Computed values

VSn2S6 in P-3m1, +2% biaxial strain in the (0001) plane by PBE+D3(BJ) → electronic DOS in a window of about ±0.2 eV centered on the Fermi energy 0.380 states/eV per atom, DOS spin polarization near E_F 83.58 %, largest atomic spin magnetic moment 1.185 Bohr magnetons, total energy per atom referenced to zero strain 7.111 meV atom⁻¹, mean biaxial stress (tension positive) 2.547 GPa